| crystal | symmetry | system | functional | result |
|---|---|---|---|---|
| TiSi | Cmmm | at 2.5 GPa | PBEsol | first-shell Si bond distance (max.) 2.773 angstrom; volumetric strain -1.683 % |
| Heusler Ni2MnSn | - | +1.6% biaxial strain in (111), no Poisson relaxation | rSCAN | near-Fermi-level density of states (DOS, window half-width ≈ 0.2 eV) 0.518 states/eV per atom; Fermi velocity averaged over the Fermi surface 5.628 10⁵ m/s; spin polarisation of the electronic states near the Fermi level -23.02 %; maximum local spin moment 3.881 Bohr magnetons |
| L21 Ni2ZnGe | - | - | MACE-MPA-0 (machine-learned potential) | atomic volume 12.4 Å3/atom |
| AgTe2Se | I4/mmm | - | SCAN | theoretical band gap 0.00 eV |
| YSc2N3 | C2/m | C2/m order with 50% unlike pairs | r2SCAN | directional harmonic mean hole mass ⟨1/mh*⟩⁻¹ 0.366 m_e |
| PbSc2B2Se7 | R32 | - | PBE | E_form -0.63 eV per atom |
| Na2S (disodium sulfide) | P63/mmc | at 2 GPa | PBE | conduction-band effective mass 0.24 m_e |
| SnSi4Ge5 | Imm2 | (001) in-plane biaxial strain of +1% | PBEsol | strain energy 1.601 meV atom⁻¹; ⟨σ∥⟩ (tension positive) 1.249 GPa |
| Ni2GeSi | Pmc21 | (010) in-plane biaxial strain of +1% | r2SCAN | near-Fermi-level density of states (DOS, window half-width ≈ 0.2 eV) 0.253 states/eV per atom |
| Mn3GeC | Pm-3m | - | LDA | magnetization M 0.60 Bohr magnetons per atom |
| WSe3 (tungsten triselenide) | P4/nmm | - | r2SCAN | mass density 4.992 g/cc; mean nearest-neighbor separation 2.343 angstrom; lattice parameter a 6.671 angstrom; lattice constant c 6.291 angstrom; shortest distance between tungsten and a neighbouring atom 2.248 angstrom |
| TiTaMo2 | P4/mmm | - | PBEsol | E_form -0.11 eV per atom |